Calculated properties

4H-CSi, (P$_{Si}$ + C$_{i}$) complex, 4H polytype, charge state +1, S = 1, hexagonal Si site, approximately Cs symmetry by HSE06 => integrated spin density summed over all C sites 1.65 electrons, integrated spin density summed over all P sites 0.09 electrons, integrated spin density summed over all Si sites 0.26 electrons